Cu4PdY in P-6m2, #187 / r2SCAN meta-GGA / formation energy -0.32 eV/atom
ZrPdLiTe4 in P3m1, #156 / r2SCAN+rVV10 / formation energy -0.75 eV/atom
Na5N3Cl4 in R-3m, #166 / r2SCAN meta-GGA / formation energy -1.43 eV/atom
NiHoC2 in Amm2, #38 / r2SCAN meta-GGA / formation energy -0.45 eV/atom
BaV2As2 in I4/mmm / r2SCAN meta-GGA / formation energy -0.88 eV/atom
Sn2Al5Zr3 in Cmmm, #65 / r2SCAN meta-GGA / formation energy -0.43 eV/atom
Na4GeO4 in P-1, #2 / r2SCAN meta-GGA / formation energy -1.87 eV/atom
NaTi2Cd2C in P-3m1 / r2SCAN meta-GGA / formation energy -0.41 eV/atom
SnPt2Ta2Mg in P-4m2, #115 / r2SCAN meta-GGA / formation energy -0.47 eV/atom
tetragonal VLaO4 in I41/amd, #141 / r2SCAN meta-GGA / formation energy -3.29 eV/atom
alpha′-Ga2S3 in Cc, #9 / r2SCAN meta-GGA / formation energy -0.81 eV/atom [experiment: formation enthalpy = -122.8 kcal/mol (298 K)]
SbO5As in Pnma, #62 / r2SCAN+rVV10 / formation energy -1.42 eV/atom